With PBEsol, we obtain for Ga4SbAs3 [P-43m] (remark: doubtful) a shear modulus (Hill average) of 24.86 GPa, a Young's modulus (Hill average) of 65.76 GPa, an elastic constant C11 of 91.97 GPa, an elastic constant C12 of 46.60 GPa, an elastic constant C44 of 26.43 GPa and a Poisson's ratio (Hill average) of 0.322.
With PET-OMat-S (machine-learned potential), we obtain for Hf4TiGeSi2O16 [P-4m2] a shear modulus (Hill average) of 85.19 GPa, a Young's modulus (Hill average) of 224.9 GPa, an elastic constant C11 of 371.3 GPa, an elastic constant C12 of 81.13 GPa, an elastic constant C13 of 139.9 GPa and an elastic constant C33 of 428.5 GPa.
With PET-OMAD-S (machine-learned potential), we obtain for In5AlN4As2 [Cm] a shear modulus (Hill average) of 40.06 GPa, a Young's modulus (Hill average) of 105.2 GPa, a Poisson's ratio (Hill average) of 0.313, a Vickers hardness (empirical estimate) of 6.049 GPa, a longitudinal speed of sound in a polycrystal of 4.907 km/s and a transverse speed of sound in a polycrystal of 2.558 km/s.
Calculations on Pb3C2Ge [P3m1] with PET-MAD-S 1.6 (machine-learned potential) yield a shear modulus (Hill average) of 27.13 GPa, a Young's modulus (Hill average) of 70.58 GPa, an elastic constant C11 of 96.89 GPa, an elastic constant C12 of 37.40 GPa, an elastic constant C13 of 39.52 GPa and an elastic constant C33 of 105.0 GPa.